Q: What does r2SCAN + SOC give for CrFe14Co (Cmmm)?
A: The magneto-crystalline anisotropy energy density K_MCA is 0.16 MJ/m³, the magnetic anisotropy energy (MAE) is 0.011 meV per magnetic atom, the anisotropy field is 0.18 T, the magnetic hardness parameter κ is 0.20 and the BH_max limit is 287 kJ/m³.

Q: What does r²SCAN give for Ba3BiHf2O9 (P-3m1)?
A: The splitting between the top valence band and the next same-spin band is 1.46 eV.

Q: What does r²SCAN give for KLiCuF₆ (C2/m)?
A: The electron band mass is 3.40 m_0.

Q: What does HSE give for CsPbHoCl₆ (P312) (remark: 4f levels left out)?
A: The calculated E_g^SOC is 4.62 eV and the calculated minimum direct band gap with spin-orbit coupling is 4.63 eV.

Q: What does r2SCAN with HSE06 band edges give for N on O's site in Al11O15N (P1) (site 1a at 0.78 0.74 0.99, in the growth that favours it most)?
A: The defect formation energy with E_F halfway between the VBM and CBM is 0.84 eV.

Measurements on BaAg2SnS4 (I222) find a band gap of 1.77 eV (orthorhombic, single crystal).
Task: estimate the evGW0 result for BaAg₂SnS₄ (I222) (geometry: r2SCAN).
Answer: calculated bandgap 1.9 eV

Task: estimate the r²SCAN result for the 193Ir Mössbauer spectrum of Ir3Zn4 (P63/m).
Answer: quadrupole splitting ΔE_Q of Ir -0.38 mm/s, EFG V_zz (Ir) -2.42 ×10²¹ V/m² and asymmetry parameter of the electric field gradient at Ir 0.29

Task: estimate the r²SCAN result for La₂MgIr₂ (P4/mbm).
Answer: asymmetry parameter of the electric field gradient at La 0.52

Task: estimate the r2SCAN+rVV10 result for tetragonal NbAs (001) deposited on L12 CuAu₃ (100) (remark: the work of separation and contact potential missed their lab checks).
Answer: separation work 1.77 J/m^2 and contact potential difference Φ(NbAs) − Φ(CuAu₃) -0.45 eV

Task: estimate the r²SCAN result for the 197Au Mössbauer spectrum of Hf2AuGa3 (Cm).
Answer: quadrupole splitting ΔE_Q of Au 1.67 mm/s, EFG V_zz (Au) 15.2 ×10²¹ V/m² and asymmetry parameter of the electric field gradient at Au 0.45

Q: What does HSE give for N on Sn's site in antifluorite Mg2Sn (Fm-3m)?
A: The (0/+) defect level above the top of the valence band is 0.05 eV and the (0/+) defect level below the bottom of the conduction band is 0.14 eV.

Task: estimate the r2SCAN + SOC result for Rb₂LiVBr₆ (C2/m).
Answer: V orbital magnetic moment (spin quantization axis along [0 1 −0.06]) -0.027 Bohr magnetons and V orbital magnetic moment (spin quantization axis along [0.09 0.05 1]) -0.034 Bohr magnetons

Q: What does r2SCAN+rVV10 give for 197Au Mössbauer spectroscopy of Hg₂AuInS₄ (I4̄2m)?
A: The quadrupole splitting ΔE_Q of Au is 0.46 mm/s, the EFG V_zz (Au) is 4.32 ×10²¹ V/m² and the asymmetry parameter of the electric field gradient at Au is 0.00.

Q: What does r2SCAN+rVV10 with HSE06 band edges give for a PbI₂/BiOI heterobilayer?
A: The barrier height for electrons going from BiOI to PbI₂ is 0.525 eV.

Task: estimate the r2SCAN + SOC result for Cd₅OS₄ (I4̄m2) (remark: The undoped crystal's own electrons and holes change the coefficient by 10 μV/K or more up to 10¹⁸ per cm³ at 900 K, and the second set's often at heavier doping and lower temperature too. Those values hang on the gap, and on giving electrons and holes the same relaxation time. r2SCAN usually makes a gap too narrow. HSE06 gives these bands a gap of 1.73 eV).
Answer: intrinsic thermopower at 600 K -786 μV/K

Q: What does r2SCAN+rVV10 give for Ba₅AuI₅ (C2/m)?
A: The calculated E_g^SOC is 0.00 eV.

Task: estimate the HSE06 + SOC result for holes in RbCu₂Br₃ (Cmcm) (remark: The holes are so heavy that they may hop rather than move in bands, which the calculation assumes).
Answer: maximum PF/τ at 300 K 7.2 ×10¹⁰ W/(m K² s), maximum PF/τ at 600 K 10 ×10¹⁰ W/(m K² s) and maximum PF/τ at 900 K 11 ×10¹⁰ W/(m K² s)

Task: estimate the GW (G0W0 from r2SCAN) result for Cu4SnP10 (R3m).
Answer: calculated bandgap 1.0 eV

Task: estimate the r2SCAN + SOC result for CoIrSi (Pnma).
Answer: magneto-crystalline anisotropy energy density K_MCA 0.54 MJ/m³, magnetic anisotropy energy (MAE) 0.12 meV per magnetic atom, anisotropy field 3.1 T, magnetic hardness parameter κ 1.86 and BH_max limit 39 kJ/m³

Q: What does r2SCAN + SOC give for Fe₃GaGe₂ (P6/mmm)?
A: The magneto-crystalline anisotropy energy density K_MCA is -0.034 MJ/m³ and the magnetic anisotropy energy (MAE) is -0.0062 meV per magnetic atom.

Q: What does r2SCAN + SOC give for PbFeF₅ (C2/c)?
A: The Fe orbital moment for magnetization along the b axis is 0.012 Bohr magnetons and the Fe orbital magnetic moment (spin quantization axis along [1 0 0.24]) is 0.011 Bohr magnetons.

Task: estimate the r²SCAN result for Cu₂AuGa (P4/mmm).
Answer: magnitude of e²qQ/h at the Au site 117 MHz and highest Au NQR frequency 58.6 MHz

Q: What does r2SCAN + SOC give for Ta₂FeRu₅B₂ (P4/mbm)?
A: The orbital moment μ_L of Fe for spins parallel to the a axis is 0.058 Bohr magnetons.

Task: estimate the r²SCAN result for a neutral Si vacancy in Mg2SiO4 (Cmc21) (Si-rich).
Answer: defect formation energy 12.7 eV